Computed values

crystal  space group  case  method  remark  result
Ta2N (tantalum heminitride)  P-31m  Ge diffusing by the vacancy mechanism, on Ta's site, paired with a vacancy of Ta  r2SCAN  this method missed its lab check  extrinsic diffusion activation energy (fixed vacancy concentration) 2.72 eV
a-InZnO (In:Zn = 1:3)  -  hydroxyl's O at interstitial H (charge +1)  r2SCAN with half a core hole  such values missed their lab check; a learned potential made the glass; some sites include a lasting rearrangement of the glass  mean O K-edge onset energy of the 8 sites coordinated by 1 In and 2 Zn (at a cross section of 0.25 Mb, 1 eV broadening, aligned to the experimental ZnO peak) 533.47 eV; arithmetic mean of the oxygen K-edge onsets of the 12 sites whose bonding environment is 3 Zn (defined at 0.25 Mb, 1 eV spectral broadening, energy axis calibrated with the measured ZnO peak) 533.71 eV; spectral center of mass of the oxygen K-edge XAS within 528–548 eV, after 1 eV broadening and alignment to the measured ZnO peak, mean over 31 sites 540.05 eV; center of gravity of the O K-edge absorption spectrum between 528 and 548 eV (broadened by 1 eV, calibrated against the measured peak of ZnO, lowest of 31 sites) 539.35 eV; O K-edge XANES centroid energy (max. of 31 sites, range 528–548 eV, broadening 1 eV, calibrated to the expt. ZnO peak) 540.67 eV; 1σ spread of the O K-edge absorption centroid over 31 sites 0.26 eV
Ge (germanium)  -  substitutional N adjacent to substitutional C, at the measured lattice, charge -2, spin 1/2, about C1 symmetry, nucleus: Ge with 4 Ge at 2.45 to 2.54 Å, 5.61 Å from the atom with the most spin  DD-PBE0 on HSE06 geometries  probably depends on the cell's size  site spin magnetisation (Voronoi-cell integration) 0.059 electrons
Si  Fd-3m  Ru on Si's site at the 90° Shockley partial, Burgers vector 1/6⟨112⟩, line along ⟨110⟩, glide plane (111), core structure: glide set, with the single-period reconstruction, one defect per 15.4 Å of line  HSE06 on r2SCAN geometries  not checked against measurements  stable q (core site, EF − EV = Eg/2) 0.00 e; equilibrium charge state q in the bulk for EF = E_VBM + Eg/2 0.00 e; core-site defect level (0/-1) above bulk Ev 0.59 eV; core-site defect level (-1/-2) above bulk Ev 0.91 eV
Ga vacancy near the SiO2/GaN interface, polar faces  -  1.2 Å into the GaN from interface 2, the N face, (000-1), of GaN against SiO2, at a site bonded to 4 N  HSE06  one site in one model; includes a wider rearrangement of the stack; not converged with the cell's size; this method missed its lab check; includes rebonding  vertical CTL from q = +3 to q = +2 with respect to the GaN VBM 2.15 eV; reorganization energy in the final charge state, q = +3 → +2 1.07 eV; mass-weighted displacement ΔQ between charge states +3 and +2 10.4 amu^½ Å
amorphous In-Ga-Zn oxide (In:Ga:Zn = 5:1:3)  -  O atom (bonded to 3 In at 2.08 to 2.17 Å), defect-free, quenched sample 6  HSE06 on r2SCAN geometries  such values missed their lab check; a learned potential made the glass  NQCC C_Q for ¹⁷O 5.20 MHz
InGaZnO4 (amorphous, low density, 5.53 g/cm³)  -  hydroxyl's O at interstitial H (charge +1)  r2SCAN with half a core hole  such values missed their lab check; a learned potential made the glass; some sites aren't minima in HSE06; some sites include a lasting rearrangement of the glass  chemical shift of the O K-edge NEXAFS onset from the same atom's defect-free value, mean across the 7 sites with 1 Ga and 2 Zn in the first coordination shell 2.27 eV; shift of the O K-edge absorption onset relative to the same atom without the defect, mean over the 6 sites bonded to 2 In 1.90 eV; chemical shift of the O K-edge NEXAFS onset from the same atom's defect-free value, mean across the 5 sites with 2 In and 1 Zn in the first coordination shell 2.06 eV; shift of the O K-edge absorption onset relative to the same atom without the defect, mean over the 3 sites bonded to 3 In 2.14 eV; chemical shift of the O K-edge NEXAFS onset from the same atom's defect-free value, mean across the 4 sites with 1 In and 1 Ga in the first coordination shell 1.78 eV; mean change in the O K-edge absorption threshold of each atom on introducing the defect, over the 3 O atoms bonded to 1 In, 1 Ga and 1 Zn 2.13 eV
gas-phase abstraction MoCp2Cl2 + CH3 → MoCp2Cl + CH3Cl  -  -  r2SCAN-D4//ωB97X-D3(BJ)  the same calculation in ωB97M-V missed its lab check on activation energies  activation enthalpy ΔH‡ at 298 K for the doublet pathway from isolated reactants 26.6 kJ/mol
reaction 5 TaF5(g) + 10.16 SiHCl3(g) + 11.97 H2(g) → Ta5Si3(s) + 60/17 SiF4(g) + 3.627 SiHF3(g) + 518/17 HCl(g)  -  -  rev-vdW-DF2  this method missed its lab check, putting depositions too far uphill  electronic energy of reaction 13.43 eV; Gibbs free energy change at 200 °C for gaseous reactants and products each at 1 bar 7.06 eV; Gibbs free energy change at 300 °C for gaseous reactants and products each at 1 bar 5.71 eV; Gibbs free energy change at 400 °C for gaseous reactants and products each at 1 bar 4.38 eV
α-aluminum(III) oxide  -  vacancy on the Al sublattice adjacent to Mg at the Al position, in its lowest form at each charge  r2SCAN  the pair may not be bound; the supercell may bias an open shell's anisotropy; not checked against measurements  lowest principal value of the defect elastic dipole, q = -2, Fermi energy at the valence-band maximum (expansion positive) 7.9 eV; second-largest principal value of the elastic dipole tensor Pij at q = -2 with the Fermi level at the valence band edge (positive sign for expansion) 15.8 eV; largest principal elastic dipole component, q = -2, Fermi level referenced to and set at the VBM (positive sign for lattice dilation) 19.8 eV
(dimethylamino)trimethylsilane (DMATMS) adsorbed on the bare GaSb(110) surface  -  coverage 0.63 per nm², intact  r2SCAN+rVV10  -  min. d(N–Ga), adsorbate N to surface Ga 2.18 Å; largest change in d(Si–N) from the free to the adsorbed molecule 0.099 Å; largest change in d(C–N) from the free to the adsorbed molecule 0.036 Å; largest change in d(Si–C) from the free to the adsorbed molecule -0.022 Å
amorphous SiO2 with 4.1 F atoms/nm²  -  C atom (bonded to 2 H and 2 C; C-C 1.52 Å) of intact adsorbed BuPO3H2, coverage 0.69 per nm²  r2SCAN ΔSCF on r2SCAN+rVV10 geometries  its lab check passed, but had no case like this; one small patch, and a learned potential made the glass; the surface is metastable, as it has a lower form  binding energy Eb of the carbon 1s level with respect to the vacuum level of the surface without adsorbates (calibrated to one measured line) 291.03 eV
a-InGaO (In:Ga = 1:1)  -  Ga atom (bonded to 4 O at 1.83 to 1.88 Å) (the 3rd highest in coupling of 3 such), defect-free, quenched sample 8  HSE06 on r2SCAN geometries  such values missed their lab check; a learned potential made the glass  ⁷¹Ga QCC (C_Q) -18.4 MHz
one Se atom on free-standing monolayer h-BN with a four-atom hole (one N and its three neighbours)  -  at the transition state for passing through  r2SCAN+rVV10  bonds of the sheet break open; the top is no saddle, but the path's highest minimum  distance to the membrane center plane 0.20 Å; Se Bader charge 1.23 e; local magnetic moment of Se (PAW sphere) 0.33 Bohr magnetons; closest Se···N contact distance between guest and sheet 1.78 Å; max. atomic displacement (sheet) 0.56 Å; ΔE_def of the membrane 0.96 eV
homogeneous gas-phase step V(N(CH3)2)4 + CH3 ⟶ CH4 + V(CH3NCH2)(N(CH3)2)3  -  -  ωB97X-D3(BJ)  -  new C–H bond length in the second product 1.10 Å; Mayer bond order (MBO) of the newly formed C–H bond in the second product 1.00; q_Hirshfeld(C) in product 2 -0.17 e
GaN (gallium mononitride)  -  interstitial N adjacent to Sc at the Ga position, charge +2, spin 1/2, about Cs symmetry, nucleus: Ga with 3 N at 1.87 Å, 2.56 Å from the atom with the most spin  r2SCAN on HSE06 geometries  the isotropic part lacks core polarization; in a test radical the isotropic part was over 25% off the all-electron value  ⁶⁹Ga isotropic hyperfine coupling 7.96 MHz; Ga-69 dipolar hyperfine constant A_dip (A∥ = A_iso + 2A_dip) 0.32 MHz
clean (001) facet of β-Mo2N  -  etch step *NH + HCl(g) → Cl (on 2 Mo) + *NH-H (HCl splitting its H-Cl bond; once the site has reacted with 1 HCl), 1.44 nm² cell  RPBE//r2SCAN+rVV10  not checked against measurements; a barrierless path may exist; a higher saddle may lie on the way; a lower path may exist; its electronic state is in doubt; r2SCAN+rVV10's magnetism here may be an artefact; the saddle covers only a later part of the step; the surface is metastable, as it has a lower form  transition-state energy relative to the initial state of the path 1.37 eV; transition-state energy vs. reactants at infinite separation -0.24 eV
amorphous InGaZnO_x (In/Ga/Zn molar ratio 4/1/1)  -  O atom (of a hydroxyl; neighbours In at 2.09 Å (which has 6 O), In at 2.19 Å (5 O); H at 0.976 Å; 0.98 Å from the defect) at interstitial H (charge +1; as a hydroxyl; nearest metals Zn at 2.5 Å, In at 2.6 Å, In at 2.6 Å, In at 3.3 Å and Zn at 3.4 Å)  LAK on r2SCAN geometries  such values missed their lab check; a learned potential made the glass; the sign means little, as η is near 1  NQCC C_Q for ¹⁷O -6.73 MHz; electric field gradient asymmetry parameter 0.85
orthorhombic antipolar HfO2 (space group No. 61, Pbca) containing aluminum on 9.38% and phosphorus on 9.38% of its cation sites  -  stress-free, one quasi-random Hf26Al3P3O64 cell  HSE06 on r2SCAN+rVV10 geometries  not checked against measurements  calculated band gap Eg (counting any defect levels) 5.3 eV
regular silicon–oxygen bond near the interface of monoclinic HfO2(001) on amorphous SiO2  -  0.6 Å into the amorphous SiO2 from interface 1, total charge 0, reaction: Si-O + HCl → Si-Cl + H-O  r2SCAN  one path at one site in one model; the bonds that change differ from those named; an end point may not be fully relaxed; not checked against measurements  energy of the reaction-path starting point relative to the neutral site and HCl at infinite separation -0.09 eV; TS energy referenced to the separated reactants, neutral site and gas-phase HCl 1.96 eV; ΔEFS vs. neutral site + HCl(g) 1.26 eV
IrSi (iridium monosilicide)  Pnma  (001) cleavage, MnP-type structure, axes b < a < c, cut between atomic planes 0.79 Å apart, with Si outermost on both sides  PBEsol on rescaled r2SCAN geometries  not checked against measurements; may be of another magnetic state  ideal work of separation to form two surfaces relaxed with (1×1) periodicity 4.97 J/m2; rigid W_sep (both faces together, unrelaxed) 5.36 J/m2; ideal cleavage strength (rigid separation, estimated at the opening where the r2SCAN stress peaks) 36.6 GPa
antiferrodistortive strontium titanium trioxide  -  Hg at the Ti position, net spin 0 μB at charge 0 and 1 μB at charge -1, in a metastable form at charge 0  DD-r2SCAN  one charge is never the lowest (negative U); depends on the cell's size; may include a distortion of the host itself; such barriers missed their lab check, and real ones can be far lower  classical electron capture barrier at charge 0 from the configuration coordinate diagram 0.34 eV; activation barrier for capture of an electron at charge 0, Marcus model 0.46 eV; height of the crossing point above the initial-state minimum in the configuration coordinate diagram, hole capture at q = -1 0.01 eV; activation barrier for capture of a hole at charge -1, Marcus model 0.00 eV
C-type yttrium sesquioxide  -  Fe at the Y position, on the 8a site with 6 O neighbours at a mean 2.28 Å  r2SCAN  -  nearest-neighbour Fe–O distance, charge state +1 1.92 Å; off-center displacement of Fe (charge state +1) 0.00 Å; nearest-neighbour Fe–O distance, charge state 0 2.13 Å; off-center displacement of Fe (charge state 0) 0.00 Å; nearest-neighbour Fe–O distance, charge state -2 1.96 Å; off-center displacement of Fe (charge state -2) 1.01 Å
Ga7AlAs8  F-43m  Ge at the Ga position, an ordered alloy, on the 4a site with 4 As neighbours at a mean 2.46 Å  r2SCAN with HSE06 band edges  this method missed its lab check  highest stable charge state 1 e; lowest stable charge state 0.00 e